{"formula": "tetragonal Sr3Au2Sn (101)", "sg": "P4/mmm, tetragonal", "case": "7.2 Å thin film", "xc": "DFT-HSE06", "remark": "doubtful: it includes the strain energy of another functional's geometry", "specific surface energy [J/m2]": 0.6}
{"formula": "orthorhombic MoP2", "sg": "Cmc21, orthorhombic", "xc": "DFT-HSE06", "density of electronic states g(E) within roughly 0.2 eV on either side of the Fermi level [states/eV per atom]": 0.119}
{"formula": "rhombohedral Rh3S8", "sg": "R-3, rhombohedral", "xc": "DFT (LDA)", "remark": "doubtful: it includes the strain energy of another functional's geometry", "E_form [eV atom⁻¹]": -0.8}
{"formula": "monoclinic Na6CdGe2 (010)", "sg": "C2/m, monoclinic", "case": "10.4 Å thin film", "xc": "DFT-HSE06", "workfunction [eV]": 3.2}
{"formula": "monoclinic Ca2IrRhGa", "sg": "C2, monoclinic", "xc": "DFT-r2SCAN", "K_0 [GPa]": 93}
{"formula": "ScZr2ZnN", "sg": "P4/mmm", "case": "neutral O interstitial, 30-atom cell", "xc": "r²SCAN+D3(BJ)", "density of electronic states g(E) within roughly 0.4 eV on either side of the Fermi level [states/eV per atom]": 0.497}
{"formula": "monoclinic CdZn2S3 (010)", "sg": "Cc, monoclinic", "case": "11.7 Å thin film", "xc": "DFT-HSE06", "CBM depth below vacuum [eV]": 3.5}
{"formula": "orthorhombic AuTlSb", "sg": "Pna21, orthorhombic", "case": "neutral Tl-site vacancy (site 2 of 2), supercell of 24 atoms", "xc": "r²SCAN+SOC", "density of electronic states g(E) within roughly 0.4 eV on either side of the Fermi level [states/eV per atom]": 0.308}
{"formula": "tetragonal Mg5Au3 (100)", "sg": "I4/mcm, tetragonal", "case": "10.6 Å thin film", "xc": "TASK", "workfunction [eV]": 3.7}
{"formula": "orthorhombic Mg4La2NiAu", "sg": "Amm2, orthorhombic", "case": "neutral native La interstitial, pure-element reservoirs, 32-atom supercell", "xc": "PET-OMAD-S (machine-learned potential)", "formation enthalpy [eV]": 1.0}
{"formula": "SrPtAgGa2", "sg": "P4/nmm", "case": "(100) surface, 6.6 Å film", "xc": "r²SCAN-L", "remark": "doubtful", "density of electronic states g(E) within roughly 0.2 eV on either side of the Fermi level [states/eV per atom]": 0.481}
{"formula": "cubic LiCu3MnSe4", "sg": "P-43m, cubic", "case": "neutral Cu-site vacancy, supercell of 36 atoms", "xc": "DFT-r2SCAN", "density of electronic states g(E) within roughly 0.4 eV on either side of the Fermi level [states/eV per atom]": 0.541, "DOS spin polarization near E_F [%]": 55.48, "net magnetic moment of the simulation cell (spin only) [μ_B]": 11.02, "largest local magnetic moment (spin contribution) [μ_B]": 3.755}